Computed values

[r2SCAN+rVV10] wurtzite AlN doped with 33.3% Sb on the cation sites, zero stress, one Al32Sb16N48 special quasirandom structure (SQS): mean Bader charge of Al = 2.49 e, mean Bader charge of Sb = 1.49 e, mean Bader charge of N = -2.15 e
[r2SCAN] amorphous oxide with a metal composition of In:Ga:Zn = 1:2:1, O atom (bonded to 1 Ga and 2 Zn; 2.91 Å from the defect) at an O vacancy holding one H (charge -1; as H on metal; the missing O was bonded to 3 Ga; nearest metals In at 1.6 Å, Zn at 1.7 Å, In at 2.6 Å, Ga at 2.7 Å and Zn at 3.9 Å) (remark: such values missed their lab check; a learned potential made the glass; metals trap two of the electrons, and in HSE06 such forms are almost never as stable as charge +1): quadrupole coupling C_Q of ¹⁷O = 3.83 MHz, field-gradient asymmetry η = 0.80
[scalar-relativistic r2SCAN] an isolated pair of neutral S and Ca atoms, lowest electronic state found: highest occupied orbital energy (0.15 Å apart) = -5.25 eV, highest occupied orbital energy (0.2 Å apart) = -4.81 eV, highest occupied orbital energy (0.25 Å apart) = -4.06 eV, highest occupied orbital energy (0.3 Å apart) = -3.08 eV, highest occupied orbital energy (0.35 Å apart) = -2.07 eV, highest occupied orbital energy (0.4 Å apart) = -2.18 eV
[transition-state theory on r2SCAN+rVV10] amorphous SrTiO3, reaction Ti-O + H2O → Ti-OH + H-O of one molecule with one Ti-O bond, at one 1.78 Å bond picked as typical, with the attacked Ti bonded to 4 O, and the leaving O to 1 Ti and 3 Sr at angles of 99°, 108° and 133° to the bond (remark: not checked against measurements; a learned potential made the glass; other bonds change too; may be several orders of magnitude too high; the search is unsure in glasses with a metal; the attacked bond doesn't fully break; no tunnelling or back reaction): log10 of the rate per bond in s⁻¹ (in equilibrium with the gas at 1 bar, 25 °C) = -6.8
[PBEsol] β-N4Si3, Fe_i center, lowest-energy state along the hop path (remark: not checked against measurements): relaxation volume (charge +1, Fermi level at the valence band top) = 1.3 Å³, relaxation volume (charge +1, Fermi level at the conduction band bottom) = 3.4 Å³
[rev-vdW-DF2 on r2SCAN+rVV10 geometries] a-Al2SiO5, reaction Si-O + HF → Si-F + H-O of one molecule with one Si-O bond, one reaction site chosen for a low transition state: 1.58 Å bond, attacked Si 4-fold coordinated by O, leaving O linked to 1 Si and 1 Al at 142° from the bond (remark: the same calculation in r2SCAN+rVV10 missed its lab check on reaction energies; a learned potential made the glass; other bonds change too; the search is unsure in glasses with a metal; the attacked bond doesn't fully break): reaction energy (from the free gas and the empty glass, negative if favourable) = -0.33 eV
[HSE06 on r2SCAN geometries] amorphous InGaZnO4 generated with a cooling rate of 270 K/ps, Zn atom (bonded to 4 O; to 5 O without the defect; 2.67 Å from the defect) at an O vacancy (charge +2; the missing O was bonded to 2 In and 2 Zn; nearest metals In at 2.2 Å, In at 2.4 Å, Zn at 2.7 Å, Zn at 2.9 Å and Zn at 3.1 Å) (remark: such values missed their lab check; a learned potential made the glass): quadrupole coupling C_Q of ⁶⁷Zn = -14.7 MHz
[ωB97M(2)//PBE0-D3(BJ)] gas-phase reaction Co(Me-amd)2 → Co(Me-amd) + Me-amd, Me-amd: N,N'-dimethylacetamidinate (remark: not checked against measurements; a ground state's spin is unsure): reaction enthalpy at 298 K = 389.3 kJ/mol
[PBEsol on r2SCAN geometries] BP (space group F-43m), shifted antiphase boundary on (110) (remark: not checked against measurements): fault energy = 1773 mJ/m²
[r2SCAN+rVV10] 2×1-reconstructed clean Si(001), reaction GeH4(g) → GeH3* + H* (dissociative adsorption) at neighbouring atoms of two dimers in one row (bare Ge and bare Ge), surface supercell of 2.36 nm² (remark: not checked against measurements): adsorption energy before reaction (negative if bound) = -0.38 eV
[ωB97M-V//ωB97X-D3(BJ)] gas-phase dissociative ionization e⁻ + CuCl(NMe3) → CuCl + NMe3⁺ + 2 e⁻ (remark: not checked against measurements): thermochemical threshold energy at 0 K = 9.55 eV
[r2SCAN+rVV10] polar orthorhombic (Pca21) ZrO2 with Ca on 3.12% of the cation sites and Mo on 3.12% of the cation sites, stress-free, one quasi-random Zr30CaMoO64 cell, uniform polarization reversal with oxygen crossing the cation planes, through Pbcm: volume per cation site (at the transition state) = 33.15 Å³, calculated band gap (at the transition state) = 2.2 eV